Calculated properties

r2SCAN+rVV10 predicts that initially bare α-quartz SiO2(0001), closed by siloxane bridges, after replacing 4.9 O per nm² by S (1.44 nm² cell) has a Bader charge before modification (mean), lifted surface Si bonded to 2 added S of 3.35 e, a mean Bader charge of lifted surface Si bonded to 2 S from the added atoms, after modification of 3.08 e, an average length on the unmodified surface of the back bonds to O that stay intact, for surface Si later lifted and bonded to 2 added S of 1.606 Å and an average length of the intact Si–O back bonds after surface modification (lifted surface Si bonded to 2 added S) of 1.627 Å.

r2SCAN+rVV10 gives initially bare (110)-oriented rutile SnO2 after a surface uptake of 1.6 × 10¹⁴ HBr/cm² (simulation cell with a 1.29 nm² cross-section parallel to the surface) (remark: sensitive to the slab's thickness) a pre-modification mean Bader charge of surface O that becomes bonded to 1 added H of -1.22 e, a mean net atomic charge (Bader) after modification, surface O with 1 added H neighbors of -1.27 e, a starting mean length of the surviving O–Sn back bonds at surface O to which 1 added H will be bonded of 1.978 Å and a mean bond distance from surface O carrying 1 added H to its back-bonded Sn neighbours, intact bonds, after modification of 2.105 Å.

r2SCAN+rVV10 gives the GaN (0001) face bearing NH3 on one in four first-layer Ga atoms and NH2 on all the others, once Br has displaced 2.9 NH2/nm² (simulation cell with a 1.05 nm² cross-section parallel to the surface) (remark: a rebuilt layer, which a real surface needn't reach; the polar slab has an unscreened field) a Bader charge before modification (mean), lifted surface Ga bonded to 1 added Br of 1.67 e and a mean Bader charge of lifted surface Ga bonded to 1 Br from the added atoms, after modification of 1.66 e.

r2SCAN+rVV10 gives O-adsorbed Nb(110) (θ = 9.8 O/nm², initially adsorbate-free surface) (simulation cell with a 0.92 nm² cross-section parallel to the surface) a pre-modification mean Bader charge of surface Nb that becomes bonded to 2 added O of -0.10 e, a mean net atomic charge (Bader) after modification, surface Nb with 2 added O neighbors of 0.72 e, a mean Nb–Nb back-bond length before modification, for back bonds that stay intact, surface Nb bonded to 2 of the added O of 2.827 Å and a mean interatomic distance along intact Nb–Nb back bonds in the modified surface, for surface Nb binding 2 added O of 2.860 Å.

r2SCAN+rVV10 predicts that Br-substituted bixbyite Y2O3(111) (initially bare, 1.5 O nm⁻² replaced, 2 Br for each) (simulation cell with a 1.94 nm² cross-section parallel to the surface) has a pre-modification mean Bader charge of surface Y that becomes bonded to 1 added Br of 2.19 e, a mean net atomic charge (Bader) after modification, surface Y with 1 added Br neighbors of 2.20 e, a starting mean length of the surviving Y–O back bonds at surface Y to which 1 added Br will be bonded of 2.263 Å and a mean bond distance from surface Y carrying 1 added Br to its back-bonded O neighbours, intact bonds, after modification of 2.266 Å.

r2SCAN+rVV10 gives initially clean amorphous InGaZnO4 with 7.7 O atoms per nm² replaced by S (simulation cell with a 1.16 nm² cross-section parallel to the surface) (remark: a rebuilt layer, which a real surface needn't reach; one patch of a glass that a learned potential made; the slab may be too thin) a pre-modification mean Bader charge of surface In that becomes bonded to 1 added S of 1.93 e, a mean net atomic charge (Bader) after modification, surface In with 1 added S neighbors of 1.78 e, a starting mean length of the surviving In–O back bonds at surface In to which 1 added S will be bonded of 2.154 Å and a mean bond distance from surface In carrying 1 added S to its back-bonded O neighbours, intact bonds, after modification of 2.159 Å.

r2SCAN+rVV10 gives AlN(0001) after 4.0 HCl per nm² adsorb on a surface having three Al–OH and one Al–H2O per four top-layer Al atoms (simulation cell with a 1.00 nm² cross-section parallel to the surface) (remark: a rebuilt layer, which a real surface needn't reach; the polar slab has an unscreened field; the starting surface has a lower form) a Bader charge before modification (mean), lifted surface O bonded to 1 added H of -1.43 e and a mean Bader charge of lifted surface O bonded to 1 H from the added atoms, after modification of -1.21 e.

r2SCAN+rVV10 predicts that initially clean In0.5Ga0.5As(110) after adsorption of 8.2 Cl atoms per nm² (simulation cell with a 1.46 nm² cross-section parallel to the surface) (remark: a rebuilt layer, which a real surface needn't reach; the alloy is an ordered stand-in) has a pre-modification mean Bader charge of surface Ga that becomes bonded to 1 added Cl of 0.67 e, a mean net atomic charge (Bader) after modification, surface Ga with 1 added Cl neighbors of 1.01 e, a starting mean length of the surviving Ga–As back bonds at surface Ga to which 1 added Cl will be bonded of 2.428 Å and a mean bond distance from surface Ga carrying 1 added Cl to its back-bonded As neighbours, intact bonds, after modification of 2.486 Å.

r2SCAN+rVV10 gives N-adsorbed Ir(100) (θ = 0.9 N/nm², initially adsorbate-free surface) (simulation cell with a 1.18 nm² cross-section parallel to the surface) a pre-modification mean Bader charge of surface Ir that becomes bonded to 1 added N of -0.06 e, a mean net atomic charge (Bader) after modification, surface Ir with 1 added N neighbors of 0.15 e, a mean Ir–Ir back-bond length before modification, for back bonds that stay intact, surface Ir bonded to 1 of the added N of 2.673 Å and a mean interatomic distance along intact Ir–Ir back bonds in the modified surface, for surface Ir binding 1 added N of 2.698 Å.

r2SCAN+rVV10 gives a restructured, hydroxylated h-La2O3(0001) surface bearing OH, after uptake of 5.0 HF molecules per nm² (simulation cell with a 1.20 nm² cross-section parallel to the surface) (remark: a rebuilt layer, which a real surface needn't reach) a pre-modification mean Bader charge of surface La that becomes bonded to 1 added H of 2.09 e, a mean net atomic charge (Bader) after modification, surface La with 1 added H neighbors of 2.14 e, a starting mean length of the surviving La–O back bonds at surface La to which 1 added H will be bonded of 2.490 Å and a mean bond distance from surface La carrying 1 added H to its back-bonded O neighbours, intact bonds, after modification of 2.535 Å.

r2SCAN+rVV10 gives initially bare monoclinic WO3(001), after adsorbing 5.5 HBr per nm² (1.08 nm² cell) a pre-modification mean Bader charge of surface W that becomes bonded to 1 added Br of 3.12 e, a mean net atomic charge (Bader) after modification, surface W with 1 added Br neighbors of 3.06 e, a starting mean length of the surviving W–O back bonds at surface W to which 1 added Br will be bonded of 1.903 Å and a mean bond distance from surface W carrying 1 added Br to its back-bonded O neighbours, intact bonds, after modification of 1.891 Å.

r2SCAN+rVV10 predicts that Si0.5Ge0.5(100) p(2×2) buckled-dimer surface with 4.9 Cl atoms nm⁻² adsorbed on the initially clean surface (simulation cell with a 1.23 nm² cross-section parallel to the surface) (remark: one random arrangement of the alloy) has a pre-modification mean Bader charge of surface Ge that becomes bonded to 1 added Cl of 0.03 e, a mean net atomic charge (Bader) after modification, surface Ge with 1 added Cl neighbors of 0.35 e, a mean length of the intact back bonds to Ge, Si before the modification (surface Ge bonded to 1 Cl of the added atoms) of 2.488 Å and a mean length of the intact back bonds to Ge, Si after the modification (surface Ge bonded to 1 Cl of the added atoms) of 2.442 Å.